Within r2SCAN meta-GGA, As on B's site in BN in F-43m is found to have a number of unpaired electrons per defect of charge +2 of 0.0, a number of unpaired electrons per defect of charge +1 of 1, a number of unpaired electrons per defect of charge 0 of 0.0 and a m_loc(As), q = +1, PAW-sphere projection of 0.24 μ_B.
Within DFT (PBEsol), the [1-10] symmetric tilt boundary Σ83 (119) in face-centred cubic silver (remark: the same calculation in r2SCAN missed its lab check; a lower structure may exist; may depend on the cell's size) is found to have a grain boundary formation energy of 0.509 J/m^2.
An In atom (bonded to 6 O at 2.08 to 2.30 Å) in amorphous oxide of In and Ga in the atomic ratio 2:1 (quenched, defect-free, sample ID 2) was studied in r2SCAN with semicore states (remark: such values missed their lab check, which had only other elements; a learned potential made the glass; the sign means little, as η is near 1), where its ¹¹⁵In NQCC (C_Q) equals -157 MHz.
Within ωB97M-V without VV10//ωB97X-D3(BJ), gaseous InOI (name: iodooxoindium) is found to have a molecular dipole moment of 4.52 D.
the gas-phase dissociation HfCl3(NCO)⁺ → HfCl2(NCO) + Cl⁺ was studied in ωB97M-V//ωB97X-D3(BJ) (remark: not checked against measurements), where its dissociation energy at 0 K equals 7.19 eV.
A metal with a share of the trapped electrons at interstitial H (charge -1; with two electrons trapped on metals) in amorphous oxide of In and Ga in the atomic ratio 1:1 was studied in LAK ΔSCF on r2SCAN geometries (remark: not checked against measurements; a learned potential made the glass; without the cell's charged background, about 0.2 eV higher per unit of positive charge; some sites may ionize in a larger cell; most sites include a lasting rearrangement of the glass; most sites are probably less stable than at charge +1), where its average Ga 2p binding energy shift for 6 sites occupied by Ga, with respect to the Ga average in the defect-free film equals -0.68 eV, its lowest shift in Ga 2p core-electron binding energy (ΔCEBE) among 6 gallium sites, measured from the gallium mean in the defect-free film equals -1.29 eV and its maximum ΔEB(Ga 2p) over 6 Ga-occupied sites, referenced to the mean for Ga in the defect-free film equals -0.35 eV.
the a fault with a vector of about [0.65 -0.65 0.5], which began as the antiphase boundary on (1 1 0) with displacement vector 1/2[1 -1 1] in CsCl-type OsAl was studied in r2SCAN meta-GGA (remark: it slid to another displacement vector as it relaxed), where its excess volume per unit area equals 0.17 Å, its d_min(Al-Al) equals 2.89 Å, its minimum Al–Os separation equals 2.54 Å and its d_min(Os-Os) equals 2.64 Å.
The band of the rock of CH3 bonded to Si (mixed with the antisymmetric Si-C stretch of CH3 bonded to Si; the 2nd highest in wavenumber of 3 such; 2 modes per cell) at the reacting site after the step SiMe3(NMe2) → SiMe3* + NMe2* on adsorbate-free monoclinic HfO2(-111) (A_cell = 1.3 nm²) was studied in DFT (PBEsol) (remark: not checked against measurements; the product may have lower forms; rough, from few k-points), where its IIR per cell (in-plane, x + y) equals 88 km/mol.
Within LDA on r2SCAN+rVV10 geometries, a free-standing (011) slab of polar orthorhombic (Pca21) ZrO2 with 8 cation layers (polar axis: c, adsorbed HCl: 1 per face, cell area: 38 Å²) (remark: not checked against measurements; includes the effect of the field from its faces' net charge; it may have no barrier to the lower form; rough, as the bare film leaves this phase; only metastable) is found to have a [E(slab + n HCl) − E(bare slab) − n E(HCl)]/n of -1.547 eV.
an isolated pair of neutral B and Al atoms (lowest electronic state found, relative to the separate atoms) was studied in scalar-relativistic r2SCAN (remark: not checked against measurements), where its interaction energy at a separation of 1.3 Å equals 6.773 eV, its interaction energy at a separation of 1.4 Å equals 3.396 eV, its interaction energy at a separation of 1.5 Å equals 1.062 eV, its interaction energy at a separation of 1.6 Å equals -0.485 eV and its interaction energy at a separation of 1.8 Å equals -2.020 eV.
Within RPBE//rev-vdW-DF2, the elementary step SiCl3* → SiCl2* + Cl* on the Si-terminated (011) surface of IrSi (axes b < a < c) is found to have a forward activation barrier from the adsorbed reactant of 0.05 eV.
the P_Si substitutional defect at the coincidence-site-lattice interface of Si-terminated CoSi2(111) and Ti(0001) (one solute per 0.86 nm² of interface, lattice-matched at 7:12 surface cells with a 10.9° twist, mismatch strain of -2.2% and -2.2% taken up by Ti) was studied in DFT (PBEsol) (remark: the same calculation in r2SCAN missed its lab check; an idealized interface, with no sites tried inside the Ti; the partner has distorted; the fracture surfaces are metastable; the interface was relaxed in a higher electronic state; the conductor would break within itself first), where its change in Griffith work of interfacial separation per solute atom (Rice-Wang, negative if embrittling), solute on the CoSi2 fracture surface equals -0.09 eV.
SiI2OH adsorbed on the (110) facet of tetragonal-phase MoSi2 terminated by molybdenum and silicon was studied in optB88-vdW//rev-vdW-DF2 (remark: the same calculation in rev-vdW-DF2 missed its lab check), where its E_form using H2O, SiH4, HI and H2 gases as references equals -4.87 eV.
barium-doped TiO2 anatase (2 Ba in place of titanium and 2 vacant oxygen sites in 8 formula units) (lowest-energy arrangement identified, zero stress, space group P-1, ideal anatase cell setting with a ≤ b) was studied in DFT (PBEsol) (remark: the same calculation in r2SCAN+rVV10 missed its lab check; the anatase cell is probably only metastable), where its frequency of the soft mode polarized along a equals 32 cm-1, its soft-mode wavenumber along b equals 87 cm-1, its frequency of the soft mode polarized along c equals 32 cm-1, its soft-mode fraction of the ionic dielectric tensor component ε_ion,aa equals 0.10, its ratio of the soft-mode dielectric strength to the ionic permittivity along b equals 0.30 and its fraction of the c-axis ionic permittivity due to the soft mode equals 0.12.
Within transition-state theory on r2SCAN+rVV10, the etch step (*Si)2(*SiH)SiH + HF(g) → (*Si)(*SiH)SiHF + *SiH (HF breaking the Si-Si back bond) on Si(100)-(2×1) surface with every surface dimer terminated by one H per atom (A = 1.18 nm² per surface cell) (remark: this method missed its lab check on barriers) is found to have a log10(rate/s⁻¹) per free site, from the gas at 1 Torr and 25 °C of -19.1, a log10(rate/s⁻¹) per free site, from the gas at 1 Torr and 250 °C of -9.4, a log10(rate/s⁻¹) per free site, from the gas at 1 Torr and 600 °C of -4.2, a log10(k/s⁻¹) from the adsorbed state at 25 °C of -13.4 and a log10(k/s⁻¹) from the adsorbed state at 250 °C of -2.4.
Within HSE06 on r2SCAN geometries, an O atom (bonded to 1 In and 2 Ga; to 1 In, 2 Ga and 1 Zn without the defect; 2.75 Å from the defect) at interstitial H (charge +1; as a hydroxyl; nearest metals Ga at 2.3 Å, Ga at 2.7 Å, In at 2.8 Å, Zn at 2.9 Å and In at 3.0 Å) in amorphous InGaZnO4 (cooled at 3 K/ps) (remark: such values missed their lab check; a learned potential made the glass; includes a lasting rearrangement of the glass; the sign means little, as η is near 1) is found to have an oxygen-17 quadrupolar coupling C_Q of 4.51 MHz.